According to PBEsol, Al2CuY (space group #63) has a ΔHf of -0.5 eV/atom.
According to optB88-vdW, BSe (space group #166) has an atomic volume of 17 Å³ per atom.